## Mg4HgS2Te3 in Cm
MACE-MPA-0 (machine-learned potential) results
B0: 39 GPa